First-principles data

- VRh2 (space group Pnma), (001) surface, 15.3 Å film: DFT-r2SCAN theoretical band gap 0.0 eV
- RaI4 (space group P-1): MS2 (remark: doubtful: it includes the strain energy of another functional's geometry) formation energy -1.3 eV per atom
- Hf3AlN (space group Cmcm), Bi-for-Hf substitution (Bi_Hf) (15-fold site), 1/18 substitution: DFT-PBEsol substitution energy 3.1 eV
- Fe3Pt2Ni (space group P4/mmm): DFT-PBEsol lattice constant a 2.644 Å, lattice constant c 10.82 Å, density 13.53 g/cm³, mean distance to the nearest neighbour 2.567 Å, shortest distance between two atoms 2.489 Å
- Y3RhGa3Si2 (space group P-62m), (10-10) facet, 11.8 Å thick layer: DFT-r2SCAN density of states within about 0.2 eV of the Fermi level 0.398 states/eV per atom
- Sn2Se3 (space group Pnma), (010) surface, 8.0 Å film: DFT (LDA) (remark: doubtful: the cells may differ in a second way, such as a distortion that only some of them made, so their differences needn't come from the stated change) ionization potential 5.7 eV
- NaGaGeO4 (space group I-4), N substituting for O, 1 in 20: DFT-PBEsol net spin moment of the cell 1 μB, largest spin moment on one atom 0.656 μB
- TaNb2C2 (space group R-3m), Sc substituting for Nb, 1 in 14: DFT-r2SCAN lattice constant a 3.162 Å, lattice constant c 22.47 Å, mean distance from the doped site to its 3 nearest neighbours 2.245 Å, change in volume per atom 0.612 %
- Co2PtNi3 (space group Amm2), neutral Ni vacancy (V_Ni) (next to 4 Co, 6 Ni and 2 Pt), pure-element reservoirs, 36-atom supercell: DFT-r2SCAN formation energy 1.3 eV
- Nb3B2 (space group P4/mbm), (101) facet, 5.8 Å thick layer: HISS density of states within about 0.2 eV of the Fermi level 0.400 states/eV per atom
- Ba5SrTiO8 (space group Immm): DFT-r2SCAN volume 20 Å³ per atom
- PbSnSeTe (space group R-3m), Br substituting for Te (next to 6 Sn), 1 in 8: DFT (LDA) (remark: doubtful: it includes the strain energy of another functional's geometry) substitution energy -0.7 eV
- Li2HfCl6, two-dimensional (2D) nanosheet: DFT-PBEsol electron affinity 3.8 eV
- Cs2Ba3Cu2Sb2S10 (space group P-1), Br substituting for S (site 1 of 5), 1 in 20: DFT-r2SCAN substitution energy 0.1 eV
- Mn2TiS4 (space group C2/m), (010) facet, 8.2 Å thick layer: DFT (LDA) net magnetic moment 1.0 μB per atom
- LaZrTe3 (space group C2/m): r2SCAN+SOC density of states within about 0.2 eV of the Fermi level 0.632 states/eV per atom
- In7NAs6 (space group R3m), neutral In vacancy (site 1 of 7), 42-atom cell: DFT-r2SCAN (remark: doubtful: the result may have an error that comes from the set-up or the analysis) mean outward shift of the defect site's first shell of neighbours 0.142 Å
- HgSnBi2 (space group Fm-3m), Ga-for-Sn substitution (Ga_Sn), 1/8 substitution: DFT-r2SCAN lattice constant a 7.723 Å, mean distance from the doped site to its 8 nearest neighbours 2.988 Å, change in volume per atom -0.024 %
- NpAsS (space group P4/nmm), (100) facet, 7.6 Å thick layer: DFT-PBEsol (remark: doubtful) density of states within about 0.2 eV of the Fermi level 2.003 states/eV per atom
- AlIn2Se3 (space group P1), sheet, 1 layer: vdW-DF-C09 (remark: doubtful: it includes the strain energy of another functional's geometry) formation energy -0.5 eV per atom
- Ga2AsBi (space group I-42d), (110) facet, 10.6 Å thick layer: DFT-r2SCAN surface energy 0.5 J/m²
- RhPt2Cu8 (space group C2/m), (001) facet, 11.1 Å thick layer: DFT-r2SCAN work function 4.6 eV
- Al7P4SbAs2 (space group P1): DFT-PBEsol volume 22 Å³ per atom
- Cs2LiCdF6 (space group Fm-3m): DFT-PBEsol Poisson's ratio (Hill average) 0.357, longitudinal speed of sound in a polycrystal 3.307 km/s, transverse speed of sound in a polycrystal 1.558 km/s, elastic Debye temperature 206.6 K
- Ca4H7F (space group P-43m): PBEsol+D3 longitudinal speed of sound in a polycrystal 6.878 km/s, transverse speed of sound in a polycrystal 4.110 km/s, elastic Debye temperature 580.5 K
- TiCu2 (space group P63/mmc): r2SCAN+D3(BJ) density of states within about 0.4 eV of the Fermi level 0.747 states/eV per atom, spin polarisation near the Fermi level 18.40 %, largest spin moment on one atom 1.277 μB
- TiMnFe4 (space group F-43m), Nb-for-Ti substitution (Nb_Ti), 1/4 substitution: DFT-r2SCAN (remark: doubtful) density of states within about 0.4 eV of the Fermi level 0.582 states/eV per atom, spin polarisation near the Fermi level -8.67 %, net spin moment of the cell 46.38 μB, largest spin moment on one atom 3.659 μB
- Sr2RhPtN (space group P4/mmm): PET-OMAD-S (machine-learned potential) formation energy -0.6 eV per atom
- Sc4BiSe3 (space group Pmmm), neutral Se vacancy (V_Se) (site 1 of 2), pure-element reservoirs, 32-atom supercell: DFT-r2SCAN formation energy 4.3 eV
- α-GeTe, Pb-for-Ge substitution (Pb_Ge), 1/27 substitution: MACE-MPA-0 (machine-learned potential) substitution energy -0.3 eV
- rhombohedral LaAlO3 (space group R-3c), Ru substituting for Al, 25% Ru: PBEsol+DMFT largest lasting moment of a d shell in the paramagnet 0.885 μB, largest instantaneous moment of a d shell 1.361 μB
- HfTiTaPd (space group P4mm), (110) facet, 9.1 Å thick layer: DFT-PBEsol work function 4.2 eV